Computed values

1. Pca2_1 Hf₀.₅Zr₀.₅O₂ (101) slab in vacuum (8 cation layers), polar axis c, Hf and Zr in alternate planes, with 3 × (O replaced by NH) on each face per 37 Å² cell: HSE06 on r²SCAN+rVV10 geometries (remark: not checked against measurements; includes the effect of the field from its faces' net charge; it may have no barrier to the lower form; only metastable) surface excess energy per unit area, averaged over the top and bottom surfaces and referenced to the crystal and free NH₃ and H₂O at 0 K 3.221 J/m^2, total energy referenced to the monoclinic (P21/c) bulk crystal and isolated NH₃ and H₂O at T = 0 K 991.3 meV per cation, energy of reaction of the bare film with NH₃ to release H₂O, per O replaced by NH (exothermic if negative) 1.091 eV